DFT results

1. Cu2InO4Sc (space group C2/m, monoclinic), (001) in-plane biaxial strain of -2%: DFT-PBE conduction-band effective mass 0.52 m0
2. Cd2SSe (space group Cm), +4.5% shear strain between [100] and [010]: DFT-r2SCAN conduction-band effective mass 0.12 m0